First-principles data

| Compound | Symmetry | System | Functional | Remark | Result |
|---|---|---|---|---|---|
| HfNiSi₂ | Pmn2₁, orthorhombic | - | LDA | - | density of electronic states g(E) within roughly 0.2 eV on either side of the Fermi level 0.294 states/eV per atom |
| PdTe₂ | - | ultrathin sheet, isotropic in-plane strain of -1% | PBEsol | - | CBM depth below vacuum 3.86 eV |
| Sr₂TiSnO₆ | P4/mmm, tetragonal | at 3 gigapascals | rigid-ion Morse (force field) | without LO-TO splitting | highest-frequency Γ mode without LO–TO splitting 814 1/cm |
| Mg₄SeTe₃ | P3m1, trigonal | -0.5% isotropic strain within the (0001) plane | LDA | without LO-TO splitting | highest-frequency Γ mode without LO–TO splitting 311 1/cm |